Calculated properties

compound; case; theory; remark; oxygen-to-fluorine substitution energy of the bare film per O replaced by 2 F (reactant HF, byproduct H2O, negative if favorable) [eV]
free-standing (001) slab of polar orthorhombic (Pca21) ZrO2 with 6 cation layers; polar c axis, 2 O replaced by 2 F apiece on each surface per 27 Å² cell, faces labeled by the as-cut polarization; r2SCAN on r2SCAN+rVV10 geometries; "not checked against measurements; the film left that phase as it relaxed, and what it became depends on the search; rough, as the bare film leaves this phase"; -2.650